Simulation summary

PBEsol predicts that a neutral O vacancy (next to 1 Al, 1 Mn and 1 W) in Al2MnWO8 (Cmmm) (48-atom cell, from the pure elements) has a defect formation enthalpy ΔH<sub>f</sub> of 3.12 eV.
PBEsol gives a neutral vacant O site (Va<sub>O</sub>) (site 1 of 6) in triclinic MgO<sub>6</sub>Sc<sub>2</sub>V (P1, no. 1) (30-atom simulation cell) a total magnetization of the cell of 5 μB and a maximum local spin moment of 1.209 μB.
mTASK gives a sheet of Tl2ZrBr6 (R-3) (2 layers) an EA of 3.26 eV.
HSE06 gives a (110)-oriented surface of tetragonal C<sub>2</sub>CuRb (P4/mmm, no. 123) (6.3 Å thick) a computed VBM–CBM gap of 3.41 eV.